Cs₄Sn₄BrCl₁₁ (Pm, monoclinic) was studied in rev-vdW-DF2 (remark: doubtful: the cell and its end members may not have kept one structure), where its energy of mixing ΔE_mix (reference states: CsSnBr₃ and CsSnCl₃, both in space group Pnma) equals 0.386 meV atom⁻¹.